Computed values

formula  symmetry  case  method  remark  result
Hf2PtSe3Te3  Cm, No. 8  -  HSE06+D3  -  shortest center-to-vertex distance in the Pt coordination polyhedron 2.522 Å; maximum first-shell Pt–neighbour separation r_max 2.705 Å
PtLi8  I4/mmm, No. 139  -3.6% biaxial strain in the (001) plane, other dimensions held  r2SCAN meta-GGA  doubtful  shortest center-to-vertex distance in the Pt coordination polyhedron 2.623 Å
Co3Pt2Cu  C2/m, No. 12  -  r2SCAN meta-GGA  -  shortest center-to-vertex distance in the Pt coordination polyhedron 2.578 Å; maximum first-shell Pt–neighbour separation r_max 2.802 Å
MnPd4Pt  C2/m, No. 12  -  DFT (PBEsol)  -  shortest center-to-vertex distance in the Pt coordination polyhedron 2.729 Å; maximum first-shell Pt–neighbour separation r_max 2.742 Å